DFT results

rev-vdW-DF2 run on Co(CO)2(NO) adsorbed on CoSi(100) exposing both Co and Si atoms (remark: some starts fell apart, so it may be short-lived) finished: r(Co–N) within the adsorbate = 1.86 angstrom, r(N–O) within the adsorbate = 1.19 angstrom